| crystal | space group | case | functional | average volume per atom [Å³ per atom] |
|---|---|---|---|---|
| cubic Na₄Br₃Cl | Pm-3m | pressurized to 2 GPa | PBEsol | 23.4 |